Calculated properties

Crystal, System, Functional, Remark, "Ga 1s binding energy shift in the initial-state approximation, relative to the Ga mean in the pristine film [eV]", Initial-state gallium 1s core-electron binding energy minus that of the same atom without the defect [eV]
InGaZnO4 (amorphous), "Ga atom (bonded to 5 O; to 6 O without the defect; 2.32 Å from the defect) at an O vacancy holding one H (charge +1; as H on metal; the missing O was bonded to 1 In and 3 Ga; nearest metals Ga at 2.0 Å, Ga at 2.3 Å, Ga at 2.4 Å, In at 2.5 Å and Ga at 3.7 Å)", r2SCAN meta-GGA, "not checked against measurements; a learned potential made the glass; without the cell's charged background, about 0.2 eV higher per unit of positive charge; with the core hole its sign may differ", 0.29, 0.14